Calculated properties

Task: estimate the r2SCAN result for Zn2SeS in R3m (remark: signs depend on the cell's orientation).
Answer: EO coefficient r33 -2.45 pm/V, EO coefficient r22 1.72 pm/V, EO coefficient r51 1.18 pm/V and EO coefficient r13 1.18 pm/V

In experiments on Ti3Bi4O12 (phase not stated), the density is 7.85 g/cm³ (298 K, orthorhombic crystals).
Task: estimate the r2SCAN result for monoclinic Ti3Bi4O12.
Answer: E above hull 0.0 meV per atom, crystal binding energy relative to isolated atoms 5.30 eV atom⁻¹, D_calc 7.94 g/cm3 and energy of formation including the spin-orbit interaction -2.187 eV atom⁻¹

Q: What does r2SCAN give for InPd5Se in P4/mmm?
A: The phonon energy ħω below which 50% of the resistivity ρ(77 K) arises is 11 meV.

Task: estimate the r2SCAN result for NdTa3O9 in P21/m (remark: has imaginary modes; without LO-TO splitting).
Answer: highest optical phonon frequency at Γ 962 cm⁻¹

Q: What does r2SCAN give for Tb3Si2O6Cl5 in C2/m (remark: has imaginary modes)?
A: The optical permittivity ε_opt is 3.03, the refractive index n is 1.74, the birefringence is 0.053, the normal-incidence reflectivity from ε∞ is 0.073, the electronic polarizability is 30.2 Å³ per formula unit and the wavenumber of the highest-lying longitudinal polar phonon is 1152 cm⁻¹.

Q: What does r2SCAN give for NiAs-type TiSe?
A: The percent change in lattice parameter a per 1% change in volume is 0.47 and the percent c-axis strain at 1% volumetric strain is 0.07.

Q: What does HSE06 give for La2Ba2Se5 in Cmce?
A: The optical permittivity ε_opt is 6.28, the refractive index n is 2.51, the birefringence is 0.099, the normal-incidence reflectivity from ε∞ is 0.184 and the electronic polarizability is 41.4 Å³ per formula unit.

Task: estimate the r2SCAN result for wurtzite BeS in P63mc (remark: without LO-TO splitting).
Answer: highest optical phonon frequency at Γ 609 cm⁻¹

Q: What does r2SCAN+rVV10 and r2SCAN give for InTe in R3m (remark: signs depend on the cell's orientation)?
A: The d15 is 4.9 pC/N, the d22 is -0.2 pC/N, the d31 is 0.0 pC/N and the d33 is 1.9 pC/N.

Task: estimate the r2SCAN result for WFeB in Pnma.
Answer: maximum phonon wavenumber 625 cm⁻¹, average phonon wavenumber 316 cm⁻¹, TD derived from the average phonon frequency 606 K, largest phonon DOS gap 148 cm⁻¹, energy of zero-point lattice vibrations 58.7 meV per atom and gravimetric heat capacity at constant volume (298 K) 0.240 J/g·K

Task: estimate the r2SCAN result for AuLaO in P4/nmm.
Answer: gravimetric heat capacity at constant volume (298 K) 0.193 J/g·K

Task: estimate the r2SCAN+U and HSE06 result for WMnO3F2 in Cmcm.
Answer: static dielectric constant 14.1

Task: estimate the HSE06 + spin-orbit coupling result for electron transport in Ga2CuAsSe2 in I-4m2.
Answer: thermopower at 600 K for a doping level of 1e+18 cm⁻³ -289 uV/K and thermopower at 600 K for a doping level of 1e+19 cm⁻³ -123 uV/K

Q: What does r2SCAN + spin-orbit coupling give for p-type conduction in V2Sr4O9 in P-3c1 (remark: The holes are so heavy that they may hop rather than move in bands, which the calculation assumes)?
A: The thermopower at 900 K for a doping level of 1e+18 cm⁻³ is 854 uV/K, the thermopower at 900 K for a doping level of 1e+19 cm⁻³ is 655 uV/K, the thermopower at 900 K for a doping level of 1e+20 cm⁻³ is 456 uV/K and the thermopower at 900 K for a doping level of 1e+21 cm⁻³ is 256 uV/K.

Task: estimate the r2SCAN and r2SCAN+rVV10 result for Zn2HgSe3 in Cc.
Answer: optical permittivity ε_opt 7.80, ionic dielectric constant 5.09, refractive index n 2.79, birefringence 0.044, normal-incidence reflectivity from ε∞ 0.223 and electronic polarizability 24.2 Å³ per formula unit

Task: estimate the r2SCAN+U result for Cr2AlGaO6 in R3 (at 600 K).
Answer: 50% thermal conductivity accumulation frequency 95 cm⁻¹ and 90% thermal conductivity accumulation frequency 277 cm⁻¹

Q: What does r2SCAN give for Sn2Al2Ba3 in Immm?
A: The ωp (E ∥ a) is 2.6 eV, the ħω_p,b is 2.1 eV and the c-axis plasma frequency is 0.66 eV.

Q: What does r2SCAN give for pure-silica zeolite A (SiO2) (remark: has imaginary modes)?
A: The wavenumber of the most imaginary phonon mode is -35 cm⁻¹ and the maximum phonon wavenumber is 1260 cm⁻¹.

Task: estimate the HSE06 + spin-orbit coupling result for electron transport in CuSi2P3 in Imm2.
Answer: thermopower at 300 K for a doping level of 1e+18 cm⁻³ -450 uV/K, thermopower at 300 K for a doping level of 1e+19 cm⁻³ -268 uV/K, thermopower at 300 K for a doping level of 1e+20 cm⁻³ -101 uV/K and thermopower at 300 K for a doping level of 1e+21 cm⁻³ -42 uV/K

Q: What does r2SCAN+rVV10 give for SnTl2As2S6 in P-3?
A: The square root of the per-axis mean-square displacement (MSD) of Tl at 298 K is 0.199 Å, the square root of the per-axis mean-square displacement (MSD) of Sn at 298 K is 0.111 Å, the square root of the per-axis mean-square displacement (MSD) of As at 298 K is 0.121 Å and the square root of the per-axis mean-square displacement (MSD) of S at 298 K is 0.147 Å.

Task: estimate the r2SCAN result for AlCa3As3 in Pnma.
Answer: optical permittivity ε_opt 8.44, ionic dielectric constant 8.04, refractive index n 2.91, birefringence 0.090, normal-incidence reflectivity from ε∞ 0.238 and electronic polarizability 29.3 Å³ per formula unit

Q: What does r2SCAN give for PbSe2O5 in P21/c (at 300 K)?
A: The size of cubic forces relative to harmonic forces in per cent for classical thermal motion is 15, the 4ph percentage of the scattering rate of heat-carrying modes is 20 and the percent of lattice heat conduction due to interband phonon tunneling is 39.

In experiments on P (yellow (white) phosphorus, I-43m), the static permittivity is 4.1.
Task: estimate the r2SCAN and r2SCAN+rVV10 result for P in P2/m.
Answer: static dielectric constant 13.5

Q: What does r2SCAN and r2SCAN+rVV10 give for Sn3SrCs4Se9 in R3 (remark: signs depend on the cell's orientation)?
A: The EO coefficient r33 is 7.38 pm/V, the EO coefficient r22 is -3.85 pm/V, the EO coefficient r51 is -2.79 pm/V, the EO coefficient r13 is -1.93 pm/V, the EO coefficient r11 is 0.65 pm/V and the EO coefficient r41 is -0.57 pm/V.